Simulation summary

K2MgHgF6 in Fm-3m
functional: r²SCAN
E above hull: 29 meV atom⁻¹
cohesion energy: 3.76 eV atom⁻¹
ρ: 4.55 g/cm3
formation energy with SOC: -2.842 eV atom⁻¹